Simulation summary

Formula & Case & Method & Remark & Result \\
\hline
hydroxylated α-Al$_{2}$O$_{3}$(0001) surface with 15.3 bridging OH groups per nm² & band of the bend of OH bonded to two Al (mixed with the bend of OH bonded to two Al and Hf; the lower in wavenumber of 2 such; 3 modes per cell) at the reacting site after the step O-H* + HfI4 → O-HfI3* + HI, cell area 1.4 nm² & rev-vdW-DF2 & such values missed their lab check in r2SCAN+rVV10; the product may have lower forms & harmonic band position averaged over modes with intensities as weights 821 cm⁻¹ \\
ZrS$_{2}$(1L)/Ga$_{2}$Se$_{3}$(1L) stack (polar Ga$_{2}$Se$_{3}$, α-In$_{2}$Se$_{3}$ prototype) & 1×1/1×1 stack, matching strain applied to the polar layer, its 6-fold side facing ZrS$_{2}$ and its polarization P pointing away & optB86b-vdW & not checked against measurements & valence band edge E$_{v}$ relative to the vacuum above the top surface -5.860 eV; CBM energy referenced to the top-surface vacuum level -5.491 eV \\
β-Si$_{3}$N$_{4}$(0001) with mixed NH$_{2}$ (6.0 per nm²) and NH (6.0 per nm²) termination & reaction N-AlMe(OiPr)* + NH3 → N-Al(NH2)(OiPr)* + CH4 (co-reactant's ligand exchange; following N-H* + AlMe2(OiPr) → N-AlMe(OiPr)* + CH4; the grafted Al is bonded to one N and two NH2 of the surface), 1.50 nm² surface cell & ωB97M-V//r2SCAN+rVV10 with a CCSD(T) cluster correction & r2SCAN+rVV10 missed its lab check on barriers; a lower path may exist & activation energy from the adsorbed state 1.39 eV; energy of the transition state above the separated reactants 1.04 eV; E$_{b}$,rev from an intermediate state 2.15 eV; effective energy barrier including the desorption step (largest climb from any state to any later state) 1.39 eV \\
interstitial O$_{2}$ molecule in InGaZnO$_{4}$ (amorphous, 3 K/ps cooling) & site next to a void, relaxing at q = 0 to triplet O$_{2}$ with no O–metal bonds & r²SCAN & a learned potential made the glass; not checked against measurements, and a related check on crystals missed; one site in one model; includes a lasting rearrangement of the glass & defect correlation energy U_eff 0.20 eV \\